First-principles data

wurtzite AlN with substitutional Si (2.08% of cations) and substitutional C (2.08% of anions), fully relaxed, one Al<sub>47</sub>SiCN<sub>47</sub> SQS, lowest unconstrained polarization switching pathway found for 48 f.u. / r2SCAN+rVV10 / cell volume per cation at the saddle point 21.17 Å³ / c/a ratio at the transition state 1.622 / theoretical bandgap energy (at the transition state) 4.21 eV
Ga-Zn-O in the amorphous phase (Ga:Zn at. ratio 5:1), Ga atom (with a share of the trapped electrons; neighbours O at 1.85, 1.94, 2.01 and 2.19 Å; nearest metal Ga at 2.49 Å; 1.51 Å from the defect) at an O vacancy (charge 0; the missing O was bonded to 3 Ga; nearest metals Ga at 1.5 Å, Ga at 1.5 Å, Ga at 2.0 Å, Ga at 3.2 Å and Zn at 3.3 Å) / HSE06 on r2SCAN geometries (remark: such values missed their lab check; a learned potential made the glass) / ⁷¹Ga quadrupole coupling constant (C_Q) -30.3 MHz / EFG tensor asymmetry 0.40